Si(111), with one H on each top Si atom, etch step (*Si)SiH2Cl + HCl(g) → *SiH + SiH2Cl2(g) (HCl breaking the last Si-Si back bond), 1.15 nm² cell | r2SCAN+rVV10 | length of the new Si-H bond in the product: 1.50 Å